{"formula": "Ru₅Mo", "sg": "Cm, #8", "xc": "r2SCAN", "first-neighbor distance r(Mo–Ru) [Å]": 2.64, "shortest Ru–Ru distance [Å]": 2.64}
{"formula": "CeNaRb₂F₈", "sg": "I-4m2, #119", "xc": "r2SCAN", "first-neighbor distance r(Ce–F) [Å]": 2.27, "first-neighbor distance r(Na–F) [Å]": 2.58, "first-neighbor distance r(Rb–F) [Å]": 2.76}